Calculated properties

Crystal  Space group  Method  Result
La9Ta2PoO21  P1  r²SCANh  calculated electronic band gap Eg with SOC included 1.90 eV; density ρ 7.09 g/cm³; energy above the convex hull of competing phases 12 meV per atom
Cs8(NO2)(N3)7  Pmm2  r²SCAN  calculated band gap 3.15 eV